DFT results

| crystal | symmetry | system | functional | remark | result |
|---|---|---|---|---|---|
| MoBr3 adsorbed on Si-terminated hexagonal MoSi2(10-11) | - | - | rev-vdW-DF2 | this method missed its lab check on binding energies; the surface itself rearranges; some starts fell apart, so it may be short-lived | free energy of adsorption with harmonic vibrational contributions at 200 °C and 10 Pa -2.57 eV; free energy of adsorption with harmonic vibrational contributions at 300 °C and 10 Pa -2.26 eV; free energy of adsorption with harmonic vibrational contributions at 400 °C and 10 Pa -1.97 eV |
| the aqueous cleavage of the Si-O bond of SiF3-OSiH3 (a cluster model of SiO2) by H3PO4 | - | 1 further explicit water, etchant at 1 mol/L, a second alternative to the lowest path found, associative path | ωB97M-V/C-PCM//B3LYP-D4 | this method missed its lab check | Gibbs free energy of activation ΔG‡ at 25 °C for the greatest climb from the reactants or any previously reached minimum 58.6 kJ mol⁻¹ |
| bilayer of GaSe-type GaInS2 (S-In-Ga-S from the bottom) on SnSe2 in AbC AbbA stacking | - | stacking listed bottom to top, anions in uppercase, layers strained to a common in-plane lattice constant | DFT-LDA | not checked against measurements | d_int (distance between the layers' facing atomic planes) 2.844 Å; electrostatic potential offset between vacuum plateaus (top minus bottom) 297.5 mV; wavenumber of the rigid-layer shear mode 17.3 1/cm; rigid-layer LBM frequency 27.9 1/cm |
| monoclinic ZrO2 | P21/c | hydrogen–scandium defect pair (H_i–Sc_Zr), charge +1, spin 1/2, about C1 symmetry, nucleus: Sc with 7 O at 2.11 to 2.27 Å and 1 H at 2.28 Å, part of the defect, 2.27 Å from the atom with the most spin | r2SCAN on HSE06 geometries | transition-metal guests' couplings missed their lab check; a lower, rearranged state exists | a_iso(⁴⁵Sc) -11.8 MHz; axial anisotropic part b of the scandium-45 hyperfine tensor (A∥ = a + 2b) -0.20 MHz |
| CdTe (space group F-43m) doped with 9.0×10²⁰ cm⁻³ Cl occupying 6.25% of the Te sublattice | - | non-SOC calculation, ordered array of charge-neutral dopants, undoped r2SCAN+rVV10 cell parameters | LAK on r2SCAN geometries | not checked against measurements; the Fermi level is uncertain; the sampled k-points may miss some valleys | penetration of the Fermi level into the conduction band 1.043 eV |
| alpha-quartz SiO2 | P3221 | sulfur–carbon defect pair (S_O–C_Si), charge -1, spin 1/2, about C1 symmetry, nucleus: O with 1 C at 1.36 Å and 1 Si at 1.63 Å, 1.36 Å from the atom with the most spin | HSE | a lower, rearranged state exists | oxygen-17 hyperfine interaction tensor eigenvalue closest to zero 5.39 MHz; oxygen-17 hyperfine interaction tensor eigenvalue with the middle absolute value 6.53 MHz; ¹⁷O HFC principal value A_ii (greatest in magnitude) -46.9 MHz; core correction A_1c to the ¹⁷O Fermi-contact hyperfine coupling 12.7 MHz |
| β-Si3N4 (0001) with surface densities of 6.0 nm⁻² for NH2 and 6.0 nm⁻² for NH | - | C atom (in a molecule with no bond to the surface; bonded to 2 O and C) of intact adsorbed EtCOOH, adsorption density 0.67 nm⁻² | HSE06 ΔSCF on r2SCAN+rVV10 geometries | its lab check passed, but had no case like this; less sure, as electrons probably drifted into a level that the hole pulls down | C 1s core ionization energy (relative to the vacuum level of the surface with no adsorbate, calibrated using one experimental peak) 292.92 eV |
| Pb adatom on free-standing 1L 1H-MoSe2 with one V_Mo point defect | - | - | RPBE on r2SCAN+rVV10 geometries | not checked against measurements; a trap on the path costs more to leave; leaving the opening costs more | penetration barrier through the sheet from the landing site 1.13 eV |